At the r2SCAN+rVV10 and r2SCAN level, Ca3TeSe2 [P-3m1] shows a vibrational frequency with the highest IR intensity of 176 1/cm, an IR intensity of the most intense mode of 1153 km/mol, a combined IR intensity of all vibrational modes of 1742 km/mol and a max. polar LO freq. of 254 1/cm.

At the DFT (r2SCAN) level, the Al 2p level in D022 TiAl₃ (reference: aluminium, in space group 225) shows a binding energy below the Fermi energy of 71.96 eV, a core-level shift of -0.74 eV, an initial-state contribution to the core-level shift of -0.94 eV and a screening contribution to ΔEB of 0.20 eV.

At the DFT (r2SCAN) level, Nb₄V₂Si₅ [Ibam, #72] shows a square root of the a-axis mean-square displacement of Nb at 298 K of 0.056 Å, a root-mean-square displacement of niobium atoms along b at 298 K of 0.059 Å, an rms displacement of Nb along c at 298 K of 0.058 Å, a square root of the a-axis mean-square displacement of V at 298 K of 0.063 Å, a root-mean-square displacement of vanadium atoms along b at 298 K of 0.055 Å and an rms displacement of V along c at 298 K of 0.054 Å.

At the r2SCAN and r2SCAN+rVV10 level, ordered Mg₀.₅Cd₀.₅Se [Cm, #8] (remark: signs depend on the cell's orientation) shows an EO coefficient r21 of -1.07 pm/V, an EO coefficient r51 of 0.94 pm/V, an EO coefficient r33 of 0.90 pm/V and an EO coefficient r13 of 0.80 pm/V.

At the DFT (r2SCAN) level, Sr₃GaRhO₆ [R3̄c, #167] shows a mean force-constant self-term for Sr of 127 N/m, a mean force-constant self-term for Ga of 195 N/m, a mean force-constant self-term for Rh of 580 N/m and a mean force-constant self-term for O of 169 N/m.

At the r2SCAN+rVV10 level, Sr₅CaTe₆ [C2/m, #12] (at 300 K) shows a lattice thermal conductivity κL of 6.7 W m⁻¹ K⁻¹, a κL (isotopically pure) of 6.9 W m⁻¹ K⁻¹, a κL at 100 nm grain size of 4.4 W m⁻¹ K⁻¹, a lattice thermal diffusivity of 6.0 mm²/s, a constant-volume volumetric heat capacity ρc_v of 1.12 MJ/(m³ K) and an anharmonic phonon line width in % of frequency (heat-capacity-weighted average) of 0.96.

According to r2SCAN+rVV10, ordered Mg₀.₂Cd₀.₈Se [I4̄, #82] has a calculated band gap Eg of 1.45 eV.

At the DFT (r2SCAN) level, WPt2 [Immm] shows an intrinsic resistivity at 300 K of 16.0 μΩ cm.

According to HSE06 + SOC, mobile electrons in CaAl₂O₄ [P2₁/m, #11] has a S (600 K, doping 1e+18 cm⁻³) of -685 uV/K, a S (600 K, doping 1e+19 cm⁻³) of -488 uV/K, a S (600 K, doping 1e+20 cm⁻³) of -299 uV/K and a S (600 K, doping 1e+21 cm⁻³) of -128 uV/K.

At the DFT (r2SCAN) level, K₃MnCrO₈ [R3m, #160] shows a powder d_eff of 33.3 pm/V, a maximum SHG coefficient d for parallel pump and harmonic polarizations of 82.1 pm/V and a Miller's delta of 3.859 pm/V.

At the DFT (r2SCAN) level, K₂ZnGe₂O₆ [C222₁, #20] shows a minimum germanium–oxygen bond distance d_min of 1.73 Å, a minimum zinc–oxygen bond distance d_min of 1.94 Å and a minimum potassium–oxygen bond distance d_min of 2.69 Å.

According to r2SCAN + SOC, LiSmCu2P2 [P-3m1] (remark: The undoped crystal's own electrons and holes change the coefficient by 10 μV/K or more up to 10²¹ per cm³ at 300 K, up to 10²¹ at 600 K and up to 10²¹ at 900 K, and the second set's often at heavier doping and lower temperature too. Those values, of which some even have their sign reversed, hang on the overlap, and on giving electrons and holes the same relaxation time. r2SCAN can close a real gap. In the DFT code and without spin-orbit coupling, HSE06 gives these bands no gap) has a ratio of electrical conductivity to relaxation time at room temperature without doping of 84 ×10¹⁸ per Ω m s, a ratio of electrical conductivity to relaxation time at 600 K without doping of 87 ×10¹⁸ per Ω m s and a ratio of electrical conductivity to relaxation time at 900 K without doping of 91 ×10¹⁸ per Ω m s.